La3Th [P4/mmm] by r2SCAN meta-GGA => energy relative to the most stable decomposition products 20 meV per atom, electronic density of states at the Fermi level N(EF) 1.42 per eV per atom
NaPdGa [Pnma] by r2SCAN meta-GGA => energy relative to the most stable decomposition products 26 meV per atom, electronic density of states at the Fermi level N(EF) 0.33 per eV per atom
HTeO₂F [P2₁2₁2₁] by r2SCAN+D4 => energy relative to the most stable decomposition products 8 meV per atom
CsSiPTe [C2] by r2SCAN+rVV10 => energy relative to the most stable decomposition products 121 meV per atom